First-principles data

compound & case & functional & remark & result \\
\hline
SiCl$_{3}$CH$_{3}$(a) → SiCl$_{2}$CH$_{3}$(a) + Cl(a) on the Mo(110) facet & - & harmonic transition-state theory on rev-vdW-DF2 & this method missed its lab check on barriers; the saddle is mainly another motion than the bond's breaking & lg(k$_{fwd}$/s⁻¹) at 200 °C 10.0; lg(k$_{fwd}$/s⁻¹) at 300 °C 10.3; lg(k$_{fwd}$/s⁻¹) at 400 °C 10.6; log10 k$_{b}$ (s⁻¹ per site, unit coverages) at 300 °C -11.7; log10 of the probability of reaction per surface impingement from the gas at 300 °C -0.4 \\
CH$_{3}$NCH$_{2}$(a) → CH$_{3}$NCH(a) + H(a) on the Ir(111) facet & - & harmonic transition-state theory on r²SCAN+rVV10//rev-vdW-DF2 & the same calculation in rev-vdW-DF2 missed its lab check on barriers & lg(k$_{fwd}$/s⁻¹) at 200 °C 7.0; lg(k$_{fwd}$/s⁻¹) at 300 °C 8.2; lg(k$_{fwd}$/s⁻¹) at 400 °C 9.1; log10 k$_{b}$ (s⁻¹ per site, unit coverages) at 300 °C 3.6; log10 of the probability of reaction per surface impingement from the gas at 300 °C 0.0 \\
reaction Ti(CH3CH(CH3)O)2* + H* → Ti(CH3CH(CH3)O)* + CH3CH(CH3)OH* on Si-terminated C49-TiSi2(021) (axes a < c < b) & - & harmonic transition-state theory on rev-vdW-DF2 & this method missed its lab check on barriers; the surface itself rearranges; only an estimate, as no saddle converged & log10 of the forward reaction rate per site in s⁻¹ at unit coverages and 200 °C -3.9; log10 of the forward reaction rate per site in s⁻¹ at unit coverages and 300 °C -0.7; log10 of the forward reaction rate per site in s⁻¹ at unit coverages and 400 °C 1.6 \\
reaction Ni(EtCp)2* → Ni(EtCp)* + (EtCp)* on Ni/Si-terminated NiSi(111) & - & harmonic transition-state theory on RPBE//rev-vdW-DF2 & only an estimate, as no saddle converged & lg(k$_{fwd}$/s⁻¹) at 200 °C -1.0; lg(k$_{fwd}$/s⁻¹) at 300 °C 1.3; lg(k$_{fwd}$/s⁻¹) at 400 °C 2.9; log10 k$_{b}$ (s⁻¹ per site, unit coverages) at 300 °C -16.2; log10 of the probability of reaction per surface impingement from the gas at 300 °C -14.5 \\
CHCHC* dissociation to CCHC* + H* on C/Rh(111) with 4.0 C atoms/nm² & surface cell area 1.01 nm² & harmonic transition-state theory on r²SCAN+rVV10//rev-vdW-DF2 & the same calculation in rev-vdW-DF2 missed its lab check on clean surfaces' barriers; the layer rearranges into a higher form than its reference, and a lower one may exist; the slab's lower magnetic state isn't used & lg(k$_{fwd}$/s⁻¹) at 200 °C 6.0; lg(k$_{fwd}$/s⁻¹) at 300 °C 7.2; lg(k$_{fwd}$/s⁻¹) at 400 °C 8.1; log10 k$_{b}$ (s⁻¹ per site, unit coverages) at 300 °C 8.7 \\
surface reaction CH$_{3}$CCHCCH$_{2}$_ads → CH$_{2}$CCHCCH$_{2}$_ads + H_ads on Al$_{3}$Sc(111), Al/Sc termination & - & harmonic transition-state theory on rev-vdW-DF2 & this method missed its lab check on barriers & lg(k$_{fwd}$/s⁻¹) at 200 °C 5.3; lg(k$_{fwd}$/s⁻¹) at 300 °C 6.6; lg(k$_{fwd}$/s⁻¹) at 400 °C 7.6; log10 k$_{b}$ (s⁻¹ per site, unit coverages) at 300 °C 8.2 \\
elementary step cyclo[C(CH$_{3}$)CH$_{2}$CH$_{2}$CH$_{2}$CH$_{2}$]* → cyclo[C(CH$_{3}$)CH$_{2}$CH$_{2}$CH$_{2}$CH]* + H* on the Ru(0001) surface & - & harmonic transition-state theory on r²SCAN+rVV10//rev-vdW-DF2 & the same calculation in rev-vdW-DF2 missed its lab check on barriers & lg(k$_{fwd}$/s⁻¹) at 200 °C 10.8; lg(k$_{fwd}$/s⁻¹) at 300 °C 11.3; lg(k$_{fwd}$/s⁻¹) at 400 °C 11.7; log10 k$_{b}$ (s⁻¹ per site, unit coverages) at 300 °C 2.9 \\
reaction Al(CH$_{3}$)ClI(a) → Al(CH$_{3}$)I(a) + Cl(a) on Al-terminated γ-TiAl(110) & - & harmonic transition-state theory on RPBE//rev-vdW-DF2 & - & lg(k$_{fwd}$/s⁻¹) at 200 °C 10.7; lg(k$_{fwd}$/s⁻¹) at 300 °C 11.0; lg(k$_{fwd}$/s⁻¹) at 400 °C 11.3; log10 k$_{b}$ (s⁻¹ per site, unit coverages) at 300 °C 11.7; log10 of the probability of reaction per surface impingement from the gas at 300 °C 0.0 \\
surface reaction SiCl* + H* → HCl* + Si* on the W(110) surface & - & harmonic transition-state theory on RPBE//rev-vdW-DF2 & only an estimate, as no saddle converged & log10 of the forward reaction rate per site in s⁻¹ at unit coverages and 200 °C -11.0; log10 of the forward reaction rate per site in s⁻¹ at unit coverages and 300 °C -6.7; log10 of the forward reaction rate per site in s⁻¹ at unit coverages and 400 °C -3.6; log10 k$_{b}$ (s⁻¹ per site, unit coverages) at 300 °C 8.5 \\
the reaction CH3OH* → CH2OH* + H* on Si-terminated hexagonal MoSi2(10-11) & - & harmonic transition-state theory on rev-vdW-DF2 & this method missed its lab check on barriers & lg(k$_{fwd}$/s⁻¹) at 200 °C -1.4; lg(k$_{fwd}$/s⁻¹) at 300 °C 0.9; lg(k$_{fwd}$/s⁻¹) at 400 °C 2.5; log10 of the probability of reaction per surface impingement from the gas at 300 °C -10.5 \\
reaction Al(N(CH3)2)3I* → Al(N(CH3)2)2I* + N(CH3)2* on Al-terminated θ-CuAl2(001) & - & harmonic transition-state theory on RPBE//rev-vdW-DF2 & DFT didn't follow the whole path & lg(k$_{fwd}$/s⁻¹) at 200 °C 7.2; lg(k$_{fwd}$/s⁻¹) at 300 °C 8.2; lg(k$_{fwd}$/s⁻¹) at 400 °C 8.8; log10 k$_{b}$ (s⁻¹ per site, unit coverages) at 300 °C 3.6 \\
splitting of surface-bound SiBr into adsorbed bromine and silicon atoms on Si-terminated tetragonal WSi$_{2}$(112) & - & harmonic transition-state theory on rev-vdW-DF2 & this method missed its lab check on barriers & lg(k$_{fwd}$/s⁻¹) at 200 °C 10.5; lg(k$_{fwd}$/s⁻¹) at 300 °C 10.9; lg(k$_{fwd}$/s⁻¹) at 400 °C 11.1; log10 k$_{b}$ (s⁻¹ per site, unit coverages) at 300 °C 5.3 \\
the reaction C2* → 2 C* on Al/Rh-terminated RhAl(110) & - & harmonic transition-state theory on optB88-vdW//rev-vdW-DF2 & the same calculation in rev-vdW-DF2 missed its lab check on barriers; only an estimate, as no saddle converged & lg(k$_{fwd}$/s⁻¹) at 200 °C -16.6; lg(k$_{fwd}$/s⁻¹) at 300 °C -11.4; lg(k$_{fwd}$/s⁻¹) at 400 °C -7.7; log10 k$_{b}$ (s⁻¹ per site, unit coverages) at 300 °C 4.6 \\
the reaction SiI3CH3* → SiI2CH3* + I* on Si-terminated NbSi2(10-12) & - & harmonic transition-state theory on optB88-vdW//rev-vdW-DF2 & the same calculation in rev-vdW-DF2 missed its lab check on barriers; an adsorbed state has a lower form, perhaps behind a barrier & lg(k$_{fwd}$/s⁻¹) at 200 °C 10.0; lg(k$_{fwd}$/s⁻¹) at 300 °C 10.4; lg(k$_{fwd}$/s⁻¹) at 400 °C 10.7 \\
reaction Ni(EtCp)2* + H* → Ni(EtCp)* + EtCpH* on Si-terminated NiSi2(111) & EtCpH: 1-ethylcyclopentadiene & harmonic transition-state theory on rev-vdW-DF2 & this method missed its lab check on barriers; the path may rise further; only an estimate, as no saddle converged & log10 of the forward reaction rate per site in s⁻¹ at unit coverages and 200 °C 0.8; log10 of the forward reaction rate per site in s⁻¹ at unit coverages and 300 °C 3.1; log10 of the forward reaction rate per site in s⁻¹ at unit coverages and 400 °C 4.7; log10 k$_{b}$ (s⁻¹ per site, unit coverages) at 300 °C -13.6 \\
CHCHCHCHCCH* decomposition to CHCHCH* + CHCCH* on an Si-terminated PtSi(011) slab with axes labelled so that b < a < c & - & harmonic transition-state theory on rev-vdW-DF2 & this method missed its lab check on barriers & lg(k$_{fwd}$/s⁻¹) at 200 °C -1.7; lg(k$_{fwd}$/s⁻¹) at 300 °C 0.9; lg(k$_{fwd}$/s⁻¹) at 400 °C 2.8; log10 k$_{b}$ (s⁻¹ per site, unit coverages) at 300 °C 1.1 \\
elementary step SiFI3* → SiI3* + F* on the Si-terminated (011) surface of MnP-type RhSi (axes b < a < c) & - & harmonic transition-state theory on optB88-vdW//rev-vdW-DF2 & the same calculation in rev-vdW-DF2 missed its lab check on barriers; the path may rise further; only an estimate, as no saddle converged; a reactant or product has no intact minimum; further bonds break past the saddle & lg(k$_{fwd}$/s⁻¹) at 200 °C 8.9; lg(k$_{fwd}$/s⁻¹) at 300 °C 9.5; lg(k$_{fwd}$/s⁻¹) at 400 °C 10.0; log10 of the probability of reaction per surface impingement from the gas at 300 °C -0.1 \\
reaction CH3NH2* → CH3NH* + H* on Si-terminated ZrSi2(021) (axes c < a < b) & - & harmonic transition-state theory on optB88-vdW//rev-vdW-DF2 & the same calculation in rev-vdW-DF2 missed its lab check on barriers & lg(k$_{fwd}$/s⁻¹) at 200 °C 6.1; lg(k$_{fwd}$/s⁻¹) at 300 °C 7.3; lg(k$_{fwd}$/s⁻¹) at 400 °C 8.1; log10 k$_{b}$ (s⁻¹ per site, unit coverages) at 300 °C -3.0; log10 of the probability of reaction per surface impingement from the gas at 300 °C -0.7 \\
the reaction HCHO* → CH2* + O* on Sc/Si-terminated ScSi(010) (axes c < a < b) & - & harmonic transition-state theory on optB88-vdW//rev-vdW-DF2 & the same calculation in rev-vdW-DF2 missed its lab check on barriers & lg(k$_{fwd}$/s⁻¹) at 200 °C 2.1; lg(k$_{fwd}$/s⁻¹) at 300 °C 4.1; lg(k$_{fwd}$/s⁻¹) at 400 °C 5.5; log10 of the probability of reaction per surface impingement from the gas at 300 °C 0.0 \\
the reaction CHNH* → HCN* + H* on Co(0001) & - & harmonic transition-state theory on RPBE//rev-vdW-DF2 & - & lg(k$_{fwd}$/s⁻¹) at 200 °C 2.8; lg(k$_{fwd}$/s⁻¹) at 300 °C 4.7; lg(k$_{fwd}$/s⁻¹) at 400 °C 6.0; log10 k$_{b}$ (s⁻¹ per site, unit coverages) at 300 °C 0.8 \\
surface reaction AlH(CH$_{2}$CHCH$_{2}$)_ads → Al(CH$_{2}$CHCH$_{2}$)_ads + H_ads on NiAl(110), Al/Ni termination & - & harmonic transition-state theory on optB88-vdW//rev-vdW-DF2 & the same calculation in rev-vdW-DF2 missed its lab check on barriers & lg(k$_{fwd}$/s⁻¹) at 200 °C 12.3; lg(k$_{fwd}$/s⁻¹) at 300 °C 12.5; lg(k$_{fwd}$/s⁻¹) at 400 °C 12.6; log10 k$_{b}$ (s⁻¹ per site, unit coverages) at 300 °C 11.5 \\
reaction Mo(N(CH3)2)* → Mo(CH3NCH2)* + H* on Si-terminated Mo5Si3(110) & - & harmonic transition-state theory on rev-vdW-DF2 & this method missed its lab check on barriers; the barrier may be too low, as DFT didn't follow the whole path & lg(k$_{fwd}$/s⁻¹) at 200 °C 5.8; lg(k$_{fwd}$/s⁻¹) at 300 °C 7.0; lg(k$_{fwd}$/s⁻¹) at 400 °C 7.9; log10 k$_{b}$ (s⁻¹ per site, unit coverages) at 300 °C 8.4 \\
the reaction cyclo[C(CHCH2)CHCHCHCH]* → cyclo[C(CCH2)CHCHCHCH]* + H* on Ni-terminated δ-Ni2Si(100) (axes b < a < c) & - & harmonic transition-state theory on optB88-vdW//rev-vdW-DF2 & the same calculation in rev-vdW-DF2 missed its lab check on barriers & lg(k$_{fwd}$/s⁻¹) at 200 °C 1.5; lg(k$_{fwd}$/s⁻¹) at 300 °C 3.5; lg(k$_{fwd}$/s⁻¹) at 400 °C 4.9; log10 k$_{b}$ (s⁻¹ per site, unit coverages) at 300 °C 11.4 \\
surface reaction CH$_{3}$CH(CH$_{2}$)NC(CH$_{3}$)NCH(CH$_{3}$)CH$_{3}$_ads → CH$_{3}$CH(CH$_{3}$)NC(CH$_{3}$)NC(CH$_{2}$)CH$_{3}$_ads + H_ads on CoSi(100), Co/Si termination & - & harmonic transition-state theory on optB88-vdW//rev-vdW-DF2 & the same calculation in rev-vdW-DF2 missed its lab check on barriers; the barrier may be too low, as DFT didn't follow the whole path & lg(k$_{fwd}$/s⁻¹) at 200 °C 4.4; lg(k$_{fwd}$/s⁻¹) at 300 °C 5.9; lg(k$_{fwd}$/s⁻¹) at 400 °C 7.0; log10 k$_{b}$ (s⁻¹ per site, unit coverages) at 300 °C 4.7 \\
surface reaction Al(CH$_{3}$)$_{3}$F_ads → Al(CH$_{3}$)$_{3}$_ads + F_ads on IrAl(110), Al/Ir termination & - & harmonic transition-state theory on optB88-vdW//rev-vdW-DF2 & the same calculation in rev-vdW-DF2 missed its lab check on barriers & lg(k$_{fwd}$/s⁻¹) at 200 °C -5.5; lg(k$_{fwd}$/s⁻¹) at 300 °C -2.2; lg(k$_{fwd}$/s⁻¹) at 400 °C 0.1 \\